{"compound": "α-quartz silica", "space_group": "P3_221", "system": "C–S defect pair (C_O–S_O), charge +1, spin 1/2, about C1 symmetry, nucleus: S with 1 C at 1.76 Å and 2 Si at 2.18 to 2.27 Å, part of the defect, 1.76 Å from the atom with the most spin", "method": "PBEsol on HSE06 geometries", "remark": "the sign means little, as η is near 1", "³³S nuclear quadrupole coupling constant [MHz]": 21.7}